DFT results

bismuth sulfide (P-3m1, #164), carriers: holes, per-atom: 0.1; DFT-r2SCAN; r2SCAN logarithmically averaged phonon energy ħω_log at a doping of 0.1 holes per atom 10.8 meV